Computed values

HSE gives interstitial oxygen close to the interface of SiO2 with the (11-20) face of 4H-SiC (1.0 Å into the amorphous SiO2 from interface 2, bonded to 2 Si at charge +2, bonded to 2 Si at charge -2) (remark: one site in one model; includes a wider rearrangement of the stack; the defect moves or rebonds away from this site; its depth differs with its charge; this method missed its lab check) a disproportionation energy U_eff for 2 D^q → D^(q+1) + D^(q−1), q = +1 of 0.16 eV.

TASK gives interstitial H near the interface of HfO2/SiO2 on Si(001) (0.5 Å into the amorphous SiO2 from interface 4, the lower (001) face of Si against SiO2, bonded to 1 O at charge +1, bonded to 1 Si at charge -1) (remark: one site in one model; its rebonding leaves an atom further out short of a bond; its depth differs with its charge; the same calculation in HSE06 missed its lab check) a disproportionation energy U_eff for 2 D^q → D^(q+1) + D^(q−1), q = 0 of -1.24 eV.

r²SCAN predicts that H_i near the Al2O3/InP(001) interface with In termination (0.7 Å into the amorphous Al2O3 from interface 2, the lower cation-terminated (001) face of InP against Al2O3, bonded to 1 O at charge +1, bonded to 1 In at charge -1) (remark: one site in one model; includes a wider rearrangement of the stack; the H stays a proton, with its electrons on the stack's own atoms; its depth differs with its charge; the same calculation in HSE06 missed its lab check) has a disproportionation energy U_eff for 2 D^q → D^(q+1) + D^(q−1), q = 0 of -1.47 eV.

TASK gives a Ge vacancy near the interface of HfO2 on Ge(001) (4.7 Å into the Ge from interface 1, the upper (001) face of Ge against HfO2, at a site bonded to 4 Ge) (remark: one site in one model; not converged with the cell's size; the same calculation in HSE06 missed its lab check) a disproportionation energy U_eff for 2 D^q → D^(q+1) + D^(q−1), q = 0 of 1.14 eV, a disproportionation energy U_eff for 2 D^q → D^(q+1) + D^(q−1), q = -1 of -0.19 eV, a disproportionation energy U_eff for 2 D^q → D^(q+1) + D^(q−1), q = -2 of 0.56 eV and a disproportionation energy U_eff for 2 D^q → D^(q+1) + D^(q−1), q = -3 of 0.32 eV.

HSE predicts that a Ga vacancy near the interface of pseudomorphic Al0.5Ga0.5N on GaN(0001) (1.6 Å into the GaN from interface 2, the N face, (000-1), of GaN against Al0.5Ga0.5N, at a site bonded to 4 N) (remark: one site in one model; the defect moves or rebonds away from this site; not converged with the cell's size; a broken-symmetry spin state; this method missed its lab check) has a disproportionation energy U_eff for 2 D^q → D^(q+1) + D^(q−1), q = +2 of -0.23 eV.

HISS predicts that an O vacancy near the SiO2/Al0.25Ga0.75N interface, polar faces of Al0.25Ga0.75N (2.7 Å into the amorphous SiO2 from interface 2, the N face, (000-1), of Al0.25Ga0.75N against SiO2, at a site bonded to 2 Si) (remark: one site in one model; includes a wider rearrangement of the stack; not converged with the cell's size; the same calculation in HSE06 missed its lab check) has a disproportionation energy U_eff for 2 D^q → D^(q+1) + D^(q−1), q = +1 of -1.66 eV.

HSE gives interstitial oxygen close to the interface of Al2O3 with the (0001) face of 4H-SiC (5.2 Å into the amorphous Al2O3 from interface 2, the C face, (000-1), of 4H-SiC against Al2O3, bonded to 2 Al at charge 0, bonded to 3 Al at charge -2) (remark: one site in one model; the defect moves or rebonds away from this site; its depth differs with its charge; this method missed its lab check) a disproportionation energy U_eff for 2 D^q → D^(q+1) + D^(q−1), q = -1 of -1.36 eV.

HISS gives a missing Si atom near the interface of SiO2 with Si(001) (model 3) (0.5 Å into the Si from interface 1, at a site bonded to 4 Si) (remark: one site in one model; includes a wider rearrangement of the stack; its rebonding leaves an atom further out short of a bond; the same calculation in HSE06 missed its lab check) a disproportionation energy U_eff for 2 D^q → D^(q+1) + D^(q−1), q = -1 of -0.05 eV.